Computed values

Task: estimate the r2SCAN meta-GGA result for Ba3SrPt3 in R-3.
Answer: plasma frequency 1.78 eV, rms Fermi velocity 3.10 ×10⁵ m/s, resistivity times mean free path 51.1 ×10⁻¹⁶ Ω m², lowest plasma frequency 1.44 eV, highest plasma frequency 1.93 eV and resistivity times mean free path along best axis 44.5 ×10⁻¹⁶ Ω m²

Task: estimate the r2SCAN meta-GGA result for GdCd2 in P6/mmm.
Answer: bulk modulus 58 GPa

Q: What does r2SCAN meta-GGA give for Np2ClF5 in Immm?
A: The volume is 16.8 Å³/atom.

Q: What does r2SCAN meta-GGA give for Cs3HgH5 in I4/mcm?
A: The mean Bader charge (Cs) is 0.79 e, the mean Bader charge (Hg) is 0.07 e and the mean Bader charge (H) is -0.48 e.

Q: What does HSE06 hybrid DFT give for YPt3O6 in Cmmm?
A: The theoretical gap of one spin is 1.33 eV.

Q: What does r2SCAN+rVV10 give for SnSe3 in P21/m?
A: The mean Bader basin volume (Sn) is 22.0 Å³ and the mean Bader basin volume (Se) is 29.0 Å³.

Task: estimate the r2SCAN meta-GGA result for BaMg2Zr2O7 in I4/mmm.
Answer: quadrupole coupling size (Mg) 5.29 MHz, highest NQR line (Mg) 1.59 MHz, field gradient Vzz (Zr) 0.035 ×10²¹ V/m², field gradient's asymmetry (Zr) 0.00, quadrupole coupling size (Zr) 0.148 MHz and highest NQR line (Zr) 0.045 MHz

Q: What does r2SCAN meta-GGA give for FeRuRh2 in P4/mmm?
A: The interband ε2 (0.5 eV) is 113, the interband ε2 (0.75 eV) is 111, the interband ε2 (1 eV) is 103, the interband ε2 (1.25 eV) is 91, the interband ε2 (1.5 eV) is 65 and the interband ε2 (2 eV) is 43.

Task: estimate the r2SCAN meta-GGA result for Zr5RuSb2 in I4/mcm.
Answer: electrons per atom (filled shells, Zr 4d) 3.1, band centre from the Fermi level (filled shells, Zr 4d) -1.89 eV, electrons per atom (filled shells, Ru 4d) 7.2, band centre from the Fermi level (filled shells, Ru 4d) -2.63 eV, electrons per atom (filled shells, Sb 5s) 1.5 and band centre from the Fermi level (filled shells, Sb 5s) -10.29 eV

Q: What does r2SCAN meta-GGA give for LaSc2Au4Zn in R-3m?
A: The unscreened plasma energy of free electrons is 3.32 eV, the least unscreened plasma energy over polarisations is 3.18 eV, the lowest plasmon is 11.24 eV, the plasmonic quality −ε1/ε2 at 633 nm is 0.75, the sunlight absorbed by an opaque piece is 38 % and the daylight through a 10 nm film is 40 %.

Task: estimate the r2SCAN meta-GGA result for Hf5Al in Cmmm.
Answer: nearest neighbours (Hf–Al) 3.07 Å and nearest neighbours (Hf–Hf) 3.07 Å

Q: What does r2SCAN meta-GGA give for Rb4BaU3O12 in Im-3m?
A: The field gradient's asymmetry (U) is 0.00.